formula; space group; theory; occupied Pd d-band center [eV]
orthorhombic Al1 Lu1 Pd1; Pnma, no. 62; DFT (r2SCAN); -4.03